Calculated properties

Formula  Symmetry  Case  Functional  Remark  Result
TiV3O6  R3m, No. 160  -  DFT-PBEsol  -  DOS within ~0.4 eV of EF 0.397 states/eV per atom
TaGe2  P6222  (11-20) surface, 9.1 Å film  DFT-HSE06  -  work function 4.14 eV
SrMg2SnSi  I4mm, No. 107  -  PET-MAD-S 1.6 (machine-learned potential)  -  compression modulus 46 GPa
MnPtS4  P2/m  -  DFT-r2SCAN  -  highest spin magnetic moment among all atomic sites 3.205 Bohr magnetons
Cu3Sn  P63/mmc, No. 194  Fe_{Sn}, site fraction 1/6  DFT-PBEsol  -  DOS within ~0.4 eV of EF 0.368 states/eV per atom; spin polarisation near the Fermi level -24.58 %; net μ_spin per cell 3.004 Bohr magnetons; highest spin magnetic moment among all atomic sites 2.842 Bohr magnetons
SnTaO3  C2  (100) surface, 5.2 Å film  HSE12  -  computed lowest direct bandgap 2.135 eV
Ge2Bi2STe4  R3m  neutral Ge vacancy (next to 3 Te), 36-atom cell  rVV10  doubtful  net μ_spin per cell 0.428 Bohr magnetons; highest spin magnetic moment among all atomic sites 0.107 Bohr magnetons
(101) Ca5Zn4Ga surface  P4/mmm, No. 123  7.1 Å thick film  DFT-r2SCAN  -  DOS within ~0.2 eV of EF 0.735 states/eV per atom
(11-20) NaLiTa2S4 surface  P-3m1, No. 164  8.3 Å thick film  DFT-PBEsol  -  EA 3.65 eV
La2Y2Sb3Bi  I4/mmm, No. 139  -  DFT-r2SCAN  -  ΔEf -1.38 eV/atom
Hf3GaN2  P63/mmc  -  DFT-HSE06  -  c33 321.6 GPa; c44 144.0 GPa; VRH Poisson's ratio 0.217
HfPdTe4  P-3m1, No. 164  Cl_{Te} (next to 3 Pd), site fraction 1/16  r2SCAN+SOC  doubtful: it includes the strain energy of another functional's geometry  substitutional energy -0.48 eV